DFT results

When rhombohedral N (elemental nitrogen) (No. 167) (+3.6% shear deformation between [11̄00] and [112̄0]) is calculated with rev-vdW-DF2, the average nearest-neighbour interatomic distance is 1.111 Å, the shortest N–X distance (X in the first shell) is 1.111 Å and the first-shell N bond distance (max.) is 1.111 Å.
When tetragonal CuGa₂SbS₂ (No. 119) (lattice fixed to that of CuGa₂AsS₂) is calculated with r²SCAN, the average nearest-neighbour interatomic distance is 2.312 Å and the mean distance between the antimony site and the 4 closest atoms is 2.507 Å.
When orthorhombic Fe₅SbAs₃ (No. 44) (+2.25% shear deformation between [001] and [100]) is calculated with GGA-PBEsol, the average nearest-neighbour interatomic distance is 2.378 Å, the shortest Sb–X distance (X in the first shell) is 2.489 Å and the first-shell Sb bond distance (max.) is 2.602 Å.
When orthorhombic LaSm₅IrSe₂ (No. 38) (lattice fixed to that of LaLu₅IrSe₂) is calculated with GGA-PBEsol, the average nearest-neighbour interatomic distance is 2.904 Å and the first-shell ⟨d⟩ at the Sm site is 2.955 Å.
We ran HSE on tetragonal CdSe (cadmium(II) selenide) (No. 136) (+4.5% equibiaxial strain in (100), other strain components zero) and found that its average nearest-neighbour interatomic distance is 2.731 Å, its shortest Cd–X distance (X in the first shell) is 2.731 Å and its first-shell Cd bond distance (max.) is 2.787 Å.
We ran r²SCAN on MnP-type palladium monogermanide (No. 62) (-3.6% equibiaxial strain in (001), other strain components zero) and found that its average nearest-neighbour interatomic distance is 2.451 Å, its shortest Pd–X distance (X in the first shell) is 2.451 Å and its first-shell Pd bond distance (max.) is 2.918 Å.
We ran r²SCAN on LiNbO3-type TiMnO₃ (-2.4% equibiaxial strain in (0001), other strain components zero) and found that its average nearest-neighbour interatomic distance is 1.897 Å, its shortest Mn–X distance (X in the first shell) is 2.039 Å and its first-shell Mn bond distance (max.) is 2.206 Å.
When Ba5SrLa2Cd8 (I4/mmm) (on the lattice of Ba5SrLa2In8) is calculated with r²SCAN, the average nearest-neighbour interatomic distance is 3.542 Å and the first-shell ⟨d⟩ at the Cd site is 3.759 Å.